YCo4Ga8 [I4/mmm], point defect v(Ga)^0 (14-fold site), 26-atom cell by r²SCAN → density of states within about 0.4 eV of the Fermi level 0.643 states/eV per atom
HfPt6Cu [P4/mmm], Ni substituting for Cu, 1 in 4 by r²SCAN+rVV10 → density of states within about 0.4 eV of the Fermi level 0.733 states/eV per atom, spin polarisation near the Fermi level -1.31 %, largest spin moment on one atom 1.194 μB
Mg3Ni4P4 [C2/m], point defect B(i)^0, 33-atom cell by AM05 → density of states within about 0.4 eV of the Fermi level 0.398 states/eV per atom
La2ZrRh4Sb3 [P-4m2], point defect Zr(Rh)^0 (site 3 of 3), 30-atom cell by WC → density of states within about 0.4 eV of the Fermi level 0.785 states/eV per atom
LiLa4Ti3O12 [P-1], point defect La(Ti)^0 (site 1 of 3), 40-atom cell by PBEsol → density of states within about 0.4 eV of the Fermi level 0.186 states/eV per atom, spin polarisation near the Fermi level 21.83 %, net spin moment of the cell 0.935 μB, largest spin moment on one atom 0.197 μB
HfZr3S6 [C2/m], C substituting for S (site 2 of 2), 1 in 18 by PBEsol (remark: doubtful: the cells may differ in a second way, such as a distortion that only some of them made, so their differences needn't come from the stated change) → density of states within about 0.4 eV of the Fermi level 0.361 states/eV per atom
Mg2LaZn4 [I4/mmm], point defect La(i)^0, 28-atom cell by r²SCAN+rVV10 → density of states within about 0.4 eV of the Fermi level 0.436 states/eV per atom
La6Pd9Au3SiSb11 [C222] by HISS → density of states within about 0.4 eV of the Fermi level 0.274 states/eV per atom